Q: What does r2SCAN+rVV10 give for wurtzite Al0.75Sc0.25N with Ca on 2.08% of the cation sites and Si on 2.08% of the cation sites (stress-free, one quasi-random Al34Sc12SiCaN48 cell) (remark: not checked against measurements)?
A: The cell parameter a is 3.226 Å and the cell length c is 5.021 Å.

Q: What does HSE06 hybrid DFT give for F at the S position (F_S) in 2H-tungsten disulfide (remark: this method missed its lab check on levels)?
A: The full width at half maximum of the emission band at 300 K for electron capture at charge +1 is 0.40 eV.

Q: What does r2SCAN+rVV10 give for an MFM capacitor at V = 0 (film: Pca21 Hf0.5Zr0.5O2 (001), both electrodes: W (110)) (8 cation planes thick, ordered alloy, bcc W strained to fit the film, abrupt single-domain model, polarization counted from cubic fluorite, with 1/2 O removed and 1/2 F added for each outermost cation at its top interface, polarized away from the top interface, planes counted from the interface that the polarization points away from) (remark: not checked against measurements)?
A: The out-of-plane polar cation–anion displacement in cation layer 2 is 0.31 Å, the out-of-plane polar cation–anion displacement in cation layer 3 is 0.32 Å, the out-of-plane polar cation–anion displacement in cation layer 4 is 0.32 Å, the out-of-plane polar cation–anion displacement in cation layer 5 is 0.32 Å, the out-of-plane polar cation–anion displacement in cation layer 6 is 0.33 Å and the out-of-plane polar cation–anion displacement in cation layer 7 is 0.33 Å.

Q: What does r2SCAN+rVV10 give for a substrate-free ZrO2 film with a thickness of 10 cation layers, cut parallel to the (101) plane of the polar Pca21 crystal (polar axis along c, clean surfaces, labeled by the as-cut polarization) (remark: this method missed its lab check; the film left that phase as it relaxed, and what it became depends on the search)?
A: The expansion (+) or contraction (−) of the 1–2 cation layer spacing relative to bulk (numbering starts at the face the polarization points toward) is -27.2 %, the expansion (+) or contraction (−) of the 2–3 cation layer spacing relative to bulk (numbering starts at the face the polarization points toward) is 20.6 %, the expansion (+) or contraction (−) of the 3–4 cation layer spacing relative to bulk (numbering starts at the face the polarization points toward) is -16.7 %, the expansion (+) or contraction (−) of the 4–5 cation layer spacing relative to bulk (numbering starts at the face the polarization points toward) is 14.4 %, the expansion (+) or contraction (−) of the 5–6 cation layer spacing relative to bulk (numbering starts at the face the polarization points toward) is -14.3 % and the expansion (+) or contraction (−) of the 6–7 cation layer spacing relative to bulk (numbering starts at the face the polarization points toward) is 14.4 %.

Task: estimate the ωB97M-V//ωB97X-D3(BJ) result for GeBrI2⁻(g) → GeBrI(g) + I⁻(g) (remark: not checked against measurements).
Answer: reaction energy for dissociation at 0 K 1.77 eV

Task: estimate the r2SCAN with half a core hole result for an O atom (neighbours Zn at 1.96 Å (which has 4 O), In at 2.02 Å (4 O), In at 2.12 Å (5 O)) in In-Ga-Zn oxide (amorphous, 5:1:6 metal atomic ratio) (defect-free, melt-quenched sample 3, broadened by 1 eV, energy scale aligned to the experimental peak of ZnO) (remark: not checked against measurements; a learned potential made the glass).
Answer: O K-edge XANES peak height (absolute cross section, peak 1 of 5) 1.06 Mb, O K-edge XANES peak height (absolute cross section, 2nd of 5 peaks) 0.66 Mb, oxygen K-edge X-ray absorption cross section at peak 3 of 5 0.73 Mb, cross section at the 4th of 5 maxima in the O K-edge XANES 0.81 Mb and cross section at the 5th of 5 maxima in the O K-edge XANES 0.50 Mb

Q: What does transition-state theory on r2SCAN+rVV10 give for (1-ethyl-1,4-cyclohexadiene)(ethylbenzene)ruthenium adsorbed on a full inhibitor layer of acetic acid (bound by AcOH → C2H3O2* + ½ H2; 5.6 per nm²) on clean TiN(100) surface (1.78 nm² slab cell, gas phase at 10 Pa) (remark: not checked against measurements; its electronic state is in doubt; with estimated vibrations)?
A: The log10 of the equilibrium fractional coverage of the molecular (non-dissociated) precursor state at 250 °C, ignoring its reactions is -10.0.

Task: estimate the r2SCAN meta-GGA result for interstitial F in 3C-SiC in F-43m (charge +1) (remark: rough, as an atom is too loosely held to be harmonic).
Answer: bond-stretching force constant k between F and its nearest C neighbor 8.6 eV/Å², bond-stretching force constant k between F and its nearest Si neighbor 17.7 eV/Å², k_stretch(F–C) for the 2nd closest C atom to F 6.9 eV/Å² and radial force constant kr between F and each of the 2nd to 3rd closest neighbouring Si atoms 3.3 eV/Å²

Task: estimate the r2SCAN meta-GGA result for a stack of amorphous SiO2 on β-Ga2O3(010) (interface 2) (remark: one small model of the interface; the same calculation in HSE06 missed its lab check).
Answer: valence band offset (VBM of β-Ga2O3 less that of amorphous SiO2) -0.24 eV and conduction band offset (CBM of amorphous SiO2 less that of β-Ga2O3) 3.58 eV

Q: What does rev-vdW-DF2 give for the step in which adsorbed RuCl2(CO)3 and adsorbed B react to give adsorbed RuCl(CO)3 and adsorbed BCl on Ru(0001)?
A: The Ru-Cl bond length in the transition state (breaking bond) is 2.56 Å, the dTS(Cl-B), forming bond is 2.28 Å, the abs(ν_imag) at the TS, rigid slab is 88 cm^-1, the Q_ads^TS (Bader, net) is -1.13 e and the ZPE correction to Ea,fwd is -0.01 eV.

Q: What does r2SCAN+rVV10 give for AsH3 on an otherwise clean Ir(111) surface (molecular adsorbate, areal density 0.98 nm⁻²) (remark: at best metastable, as a reacted form is lower in r2SCAN+rVV10)?
A: The surface distortion energy is 0.10 eV, the E_def(adsorbate) is 0.13 eV, the adsorbate-slab interaction energy, excluding deformation energies is -1.83 eV, the E_ads,nl (nonlocal dispersion part of the adsorption energy) is -0.29 eV, the ΔE_ZPE on adsorption is 0.08 eV and the largest harmonic wavenumber of the adsorbed species is 2235 cm^-1.

Task: estimate the HSE06//r2SCAN+rVV10 result for the removal of one surface atom as GaCl3(g) on GaAs(110) + 5.9 Cl/nm² (adsorbed on the bare surface) (lateral cell area of 1.35 nm²) (remark: not checked against measurements; a rebuilt layer, which a real surface needn't reach; an upper bound).
Answer: ΔE_rem (minimum over sites found, any ligands supplied by the surface) 3.22 eV

Q: What does r2SCAN meta-GGA give for an O atom (bonded to 3 In and 1 Ga; 3.39 Å from the defect) at interstitial H (charge -1; as a hydroxyl; nearest metals In at 2.6 Å, In at 2.7 Å, In at 2.9 Å, Ga at 3.1 Å and In at 3.3 Å) in low-density amorphous InGaZnO4 (5.53 g/cm³) (remark: not checked against measurements; a learned potential made the glass; metals trap two of the electrons, and in HSE06 such forms are almost never as stable as charge +1; without the cell's charged background, about 0.2 eV higher per unit of positive charge; with the core hole its sign may differ)?
A: The initial-state ΔBE(O 1s) vs. the O mean in the defect-free film is 0.15 eV and the initial-state ΔBE(O 1s) vs. the same atom without the defect is 0.06 eV.

Task: estimate the HSE06 ΔSCF on r2SCAN+rVV10 geometries result for a Cl atom (in AlCl2; bonded to Al) of reacted AlCl3 (split into AlCl2 (on Al and N) and Cl (on Al)) on clean AlN(10-10) surface (θ = 1.08 nm⁻²) (remark: its lab check passed, but had no case like this; other products may be lower).
Answer: Cl 2p3/2 XPS binding energy referred to the vacuum level of the surface before adsorption and calibrated to a single measured peak 204.71 eV

Task: estimate the DD-r2SCAN result for the P-vacancy pair (P_Ge–v_Si) in zincblende SiGe (ordered alloy, lowest-energy configuration for each charge state) (remark: not checked against measurements).
Answer: lowest principal elastic dipole moment at charge +1 and EF = Ev (positive sign: defect expands the lattice) -13.6 eV, elastic dipole P_mid (intermediate eigenvalue, positive for outward expansion of the crystal), charge +1, EF = VBM -13.6 eV and largest principal elastic dipole component, q = +1, Fermi level referenced to and set at the VBM (positive sign for lattice dilation) 5.6 eV

Task: estimate the a mean-field microkinetic model on RPBE//rev-vdW-DF2 (worse than guessing on published processes) result for thermal ALD of Mo on Mo(110) from Mo(PhEt)2, then CH3CH2OH (doses: 10 Pa for 2 s then 100 Pa for 10 s, with 5 s purges, PhEt: ethylbenzene) (remark: this model missed its lab check; the model has no sink for the precursor's carbon, so any that stays limits growth; no growth of Mo, with solid C favoured; that may be false, as this functional puts deposition too far uphill).
Answer: net Mo deposition per ALD cycle at 400 °C 0.00 atoms/nm²

Q: What does r2SCAN meta-GGA give for the Mg-P pair (Mg_Si–P_Si) in β-silicon nitride (charge -1, atom: Mg with 4 N at 1.93 to 1.98 Å, part of the defect)?
A: The ground-state Bader charge of Mg is 1.61 e.

Q: What does r2SCAN with spin–orbit coupling + Boltzmann transport with a constant mean free path give for InPdLu in #189 (DFT-r2SCAN optimised crystal structure) (remark: the same calculation in r2SCAN missed its lab check; the mean Hall coefficient's sign depends on the scattering that is assumed; so anisotropic that a polycrystal's value can lie far from the mean)?
A: The initial slope dρ_H/dB of the ordinary Hall resistivity for B ∥ a at 295 K (negative if electron-like) is 0.503 ×10⁻¹⁰ m³/C, the low-field ordinary RH (295 K, H ∥ c) is -4.08 ×10⁻¹⁰ m³/C and the ordinary ⟨RH⟩ (295 K, B → 0, orientation average) is -1.02 ×10⁻¹⁰ m³/C.

Q: What does scalar-relativistic r2SCAN give for a free pair of neutral sodium and scandium atoms (lowest-energy state found, ratio of the interatomic potential to the unscreened nuclear repulsion) (remark: not checked against measurements)?
A: The Coulomb screening function at an internuclear distance of 1.5 Å is 0.00401, the Coulomb screening function at an internuclear distance of 1.6 Å is 0.00294, the Coulomb screening function at an internuclear distance of 1.8 Å is 0.00162, the Coulomb screening function at an internuclear distance of 2 Å is 0.000883, the Coulomb screening function at an internuclear distance of 2.2 Å is 0.000415 and the Coulomb screening function at an internuclear distance of 2.4 Å is 0.000105.

Task: estimate the r2SCAN+rVV10 result for a single copper adatom supported on monolayer HfS2 in the 1T phase (no chemical reaction with the support) (remark: this method missed its lab check).
Answer: energy required to remove the adatom from the surface to vacuum as a free atom 2.92 eV

Q: What does DFT-LDA give for the anatase polymorph of TiO2 with 2 Y and 1 W incorporated substitutionally at Ti sites for every 8 formula units (most stable configuration found, fully relaxed cell, P1 symmetry, ideal anatase axes with a ≤ b) (remark: not checked against measurements; the anatase cell is partly reconstructed; the cell is polar, so this may be a frozen ferroelectric's response; includes local shifts around the defects)?
A: The ionic polarization P_ion (nominal charges) is 11.5 μC/cm2.

Q: What does PBE0-D3(BJ)//ωB97X-D3(BJ) give for the gas-phase oxidative addition RhCp(CO) + HI → RhHCpI(CO) (remark: the same calculation in ωB97M-V missed its lab check on transition metals' reaction enthalpies)?
A: The H(products) − H(reactants) at 298 K is -213.8 kJ mol⁻¹.

Task: estimate the optB88-vdW//r2SCAN+rVV10 result for the reaction HfCp(NMe2)3 → C11H22HfN3* + H* (by C-H scission; HfCp(NMe2)3 = (cyclopentadienyl)tris(dimethylamido)hafnium) at a full inhibitor layer of ethanethiol (bound by EtSH → C2H5S* + ½ H2; 6.1 per nm²), less one molecule per cell, on Cu(111) (clean surface) (lateral cell area: 1.48 nm²) (remark: not checked against measurements; the inhibitors move aside, over an unknown barrier).
Answer: ETS − E(separated reactants) 0.76 eV, activation barrier from the adsorbed state 1.75 eV and transition-state energy difference between the inhibited and uninhibited surfaces (inhibited − uninhibited, each at its best site) 1.30 eV

Task: estimate the ωB97M-V/SMD//B3LYP-D4 result for the third saddle point along the reaction path for Si–O bond rupture by NH3 in water-solvated Si(OSiH3)2(OH)-OSiH3 (cluster model for SiO2) (3 further explicit waters, etchant at 1 mol/L, associative path; at this point: 2 H transfers).
Answer: Wiberg bond index (WBI) for the Si-O bond to the departing group 0.55, IAO-derived charge of the silicon center 1.78 e and IAO partial charge of the leaving oxygen atom -1.01 e

Task: estimate the PBEsol (partly with r2SCAN force constants) + T-matrix and Boltzmann transport result for Hf at the In position (Hf_In) in indium phosphide (charge +1, defect conc. 1E20 cm-3, w/o free-carrier scattering) (remark: the same calculation in r2SCAN missed its lab check on dopants that give free carriers; the defect's scattering is probably a little low).
Answer: mean inverse phonon lifetime at 0.5 THz from defect-induced force-constant changes alone 0.073 ns⁻¹, mean inverse phonon lifetime at 1 THz from defect-induced force-constant changes alone 2.2 ns⁻¹, mean inverse phonon lifetime at 1.5 THz from defect-induced force-constant changes alone 28 ns⁻¹, mean inverse phonon lifetime at 2 THz from defect-induced force-constant changes alone 46 ns⁻¹ and mean inverse phonon lifetime at 3 THz from defect-induced force-constant changes alone 2.7 ns⁻¹

Q: What does non-spin-polarized r2SCAN+rVV10//rev-vdW-DF2 in VASP give for cleavage of adsorbed CH3CH2CHC into adsorbed CH3CHCHC and H on NiSi(111) (remark: the same calculation in rev-vdW-DF2 missed its lab check; these minima needn't be the lowest)?
A: The forward activation energy from the local minimum immediately preceding the transition state is 1.255 eV and the reverse reaction barrier, Eb,rev, from the minimum reached by downhill relaxation from the TS to the product side is 0.531 eV.

Q: What does PBE0-D3(BJ)/SMD//B3LYP-D4 with no outer waters give for the aqueous conversion of [SnCl(H2O)3]⁺ (seesaw, singlet) to [SnCl(H2O)2]⁺ (trigonal pyramidal, singlet) (balancing H2O in the liquid state) (remark: not checked against measurements)?
A: The standard free energy change ΔG° at 25 °C is 4.6 kJ mol⁻¹.

Task: estimate the ωB97X-D3(BJ) result for gaseous Ir(O)H2 (name: dihydridooxoiridium).
Answer: Hirshfeld charge of the iridium atom 0.30 e, Hirshfeld charge of the oxygen atom -0.24 e, charge on each hydrogen atom by Hirshfeld partitioning -0.03 e, Ir Hirshfeld spin population 0.64, O Hirshfeld spin population 0.36 and integrated spin density on each H atom (Hirshfeld partitioning) 0.00

Q: What does r2SCAN+rVV10 give for Pca2₁ Hf0.5Zr0.5O2 with 6.25% Ti on the cation sites (uniform switching with polar-spacer interchange, (001) film, ε_biax = -3%, one quasirandom Hf15Zr15Ti2O64 cell)?
A: The VTS per cation is 31.86 Å^3 and the computed band-gap energy (at the transition state) is 3.44 eV.

Q: What does rev-vdW-DF2//r2SCAN+rVV10 give for the reaction C6H13S* + H2O → HexSH + OH* at a full inhibitor layer of hexanethiol (bound by HexSH → C6H13S* + ½ H2; 6.1 per nm²) on W(110) (clean surface) (lateral cell area: 1.48 nm²) (remark: r2SCAN+rVV10 missed its lab check on layers' densities and losses; a higher saddle may lie on the way; an unconfirmed saddle; includes a rearrangement of the surface; the reference surface relaxed to a lower form; the saddle may be that of another motion)?
A: The activation barrier from the adsorbed state is 0.84 eV.

Task: estimate the ωB97M-V//ωB97X-D3(BJ) result for the polar dissociation of an isolated MoOS2 molecule to MoS2⁺ and O⁻ by electron impact (remark: not checked against measurements; the double hybrid and the other functionals disagree).
Answer: 0 K thermochemical limit for the reaction 12.29 eV

Task: estimate the r2SCAN meta-GGA result for an In atom (bonded to 6 O at 2.13 to 2.59 Å) in In-Ga-Zn oxide (amorphous, 2:2:1 metal atomic ratio) (non-defective cell, melt-quench realization 8) (remark: such values missed their lab check, which had only other elements; a learned potential made the glass).
Answer: quadrupole coupling constant C_Q of ¹¹⁵In 171 MHz and EFG asymmetry parameter η 0.15